At the DFT-r2SCAN level, La2FeAuN in P4/mmm shows an electrons per atom (filled shells, La 5d) of 2.1, a band centre from the Fermi level (filled shells, La 5d) of -2.42 eV, an electrons per atom (filled shells, La 4f) of 0.2, a band centre from the Fermi level (filled shells, La 4f) of -2.27 eV, an electrons per atom (filled shells, Fe 3d) of 6.5 and a band centre from the Fermi level (filled shells, Fe 3d) of -2.70 eV. At the DFT-r2SCAN level, ThCd2 in P6/mmm shows an electrons per atom (filled shells, Th 6d) of 3.6, a band centre from the Fermi level (filled shells, Th 6d) of -1.92 eV, an electrons per atom (filled shells, Th 5f) of 0.5, a band centre from the Fermi level (filled shells, Th 5f) of -1.05 eV, an electrons per atom (filled shells, Cd 4d) of 9.9 and a band centre from the Fermi level (filled shells, Cd 4d) of -9.10 eV.